- CaSr (Pmmn): r2SCAN second-order elastic constant C$_{44}$ 13.6 GPa, second-order elastic constant C$_{55}$ 4.9 GPa, second-order elastic constant C$_{66}$ 17.2 GPa
- Cu$_3$K$_3$P$_2$ (R$\bar{3}$m): r2SCAN modulus of elasticity in shear 13.8 GPa, Young's modulus of elasticity 35.8 GPa, Poisson's coefficient ν 0.30, ρ$_{calc}$ 3.32 g/cm³, K 29.5 GPa, A^U 3.0
- AgKCsP (P2$_1$/m): r2SCAN+rVV10 electron occupation of the 3p subshell per phosphorus atom 4.6, normalized first moment of the occupied P 3p projected density of states about the VBM -1.05 eV
- ZrTi5Ir6 (Immm): r2SCAN mean Bader effective charge Q$_B$ of Zr 1.54 e, mean Bader effective charge Q$_B$ of Ti 1.53 e, mean Bader effective charge Q$_B$ of Ir -1.53 e